{"formula": "O3 adsorbate on Ru(10-15) with a preadsorbed chd density of 1.2 nm⁻²", "case": "1.69 nm² cell, chd: 1,3-cyclohexadiene", "xc": "rev-vdW-DF2", "remark": "includes a transfer of charge that depends on the cell, and is probably overstated; an adsorbed state may be short-lived; only a state on top of the layer, and a chemisorbed one may have been missed; it may split as it lands", "longest O–O bond in the adsorbed species [Å]": 1.31}